wolframite-type scandium orthotantalate (space group P2/c), Sc-site Al, sublattice concentration 1/4 by r2SCAN+rVV10 => energy of substitution 2.10 eV
GeSiN2O (space group Pc), Se substituting for O (next to 1 Ge and 1 Si), 1 in 8 by HSE06 (remark: doubtful: two programs disagree under PBEsol) => energy of substitution 5.10 eV
Zr5Pb3Sb (space group P63/mcm), Al substituting for Pb, 1 in 12 by r2SCAN+SOC (remark: doubtful: it includes the strain energy of another functional's geometry) => energy of substitution 0.06 eV
VPdTe4, Fe substituting for V in a sheet, 1 in 6 by SevenNet-0 (machine-learned potential) => energy of substitution 0.64 eV
antiperovskite Sr$_3$SnO (space group Pm$\bar{3}$m), Sr-site Lu, sublattice concentration 1/24 by r2SCAN+SOC (remark: doubtful: it includes the strain energy of another functional's geometry) => energy of substitution 0.73 eV
M'-type yttrium orthotantalate, Y-site Ca, sublattice concentration 1/4 by AM05 (remark: doubtful: it includes the strain energy of another functional's geometry) => energy of substitution 4.06 eV
Ba$_3$Si$_2$As$_4$ (space group C2/c), As-site Pb (next to 2 Si), sublattice concentration 1/16 by HSE06 => energy of substitution 2.13 eV
Zr$_2$TaSiC$_4$ (space group P3m1), Si-site Ga, sublattice concentration 1/4 by rMS-RPBEl (remark: doubtful: it includes the strain energy of another functional's geometry) => energy of substitution 0.16 eV
wurtz-stannite CZSiS, Si-site Re, sublattice concentration 1/4 by r2SCAN+D3(BJ) (remark: doubtful: it includes the strain energy of another functional's geometry) => energy of substitution 2.65 eV
Hg$_2$Zn$_4$S$_3$Se$_3$ (space group P1), S-site Cl (site 2 of 3), sublattice concentration 1/6 by PET-OMAD-S (machine-learned potential) => energy of substitution 0.17 eV
In$_3$Se$_2$S (space group C2/m), S-site P, sublattice concentration 1/6 by SCAN+rVV10 (remark: doubtful: it includes the strain energy of another functional's geometry) => energy of substitution 2.27 eV
ilmenite nickel titanium oxide (space group R$\bar{3}$), Ni-site Pb, sublattice concentration 1/8 by HSE06 (remark: not the ground state) => energy of substitution 2.77 eV
Ga4As3Sb (space group Cm), Se substituting for Sb (site 2 of 2), 1 in 6 by MS-PBEl (remark: doubtful: it includes the strain energy of another functional's geometry) => energy of substitution -0.21 eV
La$_9$Ru$_4$In$_5$ (space group I4/mmm), In-site Mg (8-fold site), sublattice concentration 1/10 by r2SCAN => energy of substitution 1.32 eV
GeSb$_4$S$_7$ (space group P$\bar{3}$m1), Ge-site Al, sublattice concentration 1/4 by rev-vdW-DF2 (remark: doubtful) => energy of substitution -1.05 eV
Co$_3$Ni$_5$Ge$_8$ (space group Pm), Ge-site In (site 2 of 8), sublattice concentration 1/16 by r2SCAN => energy of substitution 0.89 eV
monoclinic dibarium titanate, Ti-site Se, sublattice concentration 1/4 by r2SCAN+D3(BJ)-ATM (remark: doubtful: it includes the strain energy of another functional's geometry) => energy of substitution 8.11 eV
HfZr2Pd (space group P4/mmm), Ni substituting for Pd, 1 in 8 by HSE06 (remark: doubtful: it includes the strain energy of another functional's geometry) => energy of substitution 1.08 eV
BaSnO$_3$ (barium tin oxide) (space group Imma), Sn-site In, sublattice concentration 1/6 by PBEsol+D3(BJ) (remark: doubtful: it includes the strain energy of another functional's geometry) => energy of substitution 2.42 eV
Y5AgZn2 (space group Fmmm), Cd substituting for Zn, 1 in 8 by PBEsol => energy of substitution 0.21 eV
Hf2ZrSe2Te4 (space group P3m1), P substituting for Se (next to 3 Zr), 1 in 8 by PET-OMat-S (machine-learned potential) (remark: doubtful: it includes the strain energy of another functional's geometry) => energy of substitution 1.33 eV
Ga$_3$Al$_2$BAs$_6$ (space group P3m1), Al-site Hg (site 1 of 2), sublattice concentration 1/6 by PBEsol+D3 (remark: doubtful: it includes the strain energy of another functional's geometry) => energy of substitution 1.58 eV
Ti3Ni4 (space group R-3), Rh substituting for Ti, 1 in 12 by HSE06 => energy of substitution 0.18 eV
NbAu2 (space group P6/mmm), Zn substituting for Nb, 1 in 9 by PET-MAD-S 1.6 (machine-learned potential) => energy of substitution 0.77 eV
Cu$_3$Sn (space group P6$_3$/mmc), Sn-site Ca, sublattice concentration 1/6 by r2SCAN (remark: doubtful) => energy of substitution 0.15 eV
Ga$_2$Al$_2$N$_3$As (space group P1), As-site Ge (next to 1 Al and 3 Ga), sublattice concentration 1/4 by r2SCAN => energy of substitution 0.92 eV
beta′-Mg$_9$Si$_5$, Si-site In (site 3 of 3), sublattice concentration 1/10 by rMS-RPBEl => energy of substitution 0.42 eV
Li$_2$SrSnSe$_4$ (space group I$\bar{4}$2m), Li-site Mg, sublattice concentration 1/8 by HSE06 (remark: doubtful: it includes the strain energy of another functional's geometry) => energy of substitution 1.40 eV
Y$_8$CuAs$_3$Te$_4$ (space group R$\bar{3}$m), Te-site Se (site 1 of 2), sublattice concentration 1/8 by PBEsol (remark: doubtful: it includes the strain energy of another functional's geometry) => energy of substitution -0.70 eV
Al$_6$P$_2$AsSb$_3$ (space group P3m1), Sb-site Sn (site 1 of 3), sublattice concentration 1/12 by PET-OMat-S (machine-learned potential) => energy of substitution 0.96 eV
FeGe$_2$ (iron digermanide) (space group I4/mcm), Ge-site Rh, sublattice concentration 1/16 by PBEsol => energy of substitution 0.47 eV
Mg$_2$OS (space group Pmmn), S-site P, sublattice concentration 1/8 by r2SCAN => energy of substitution 3.35 eV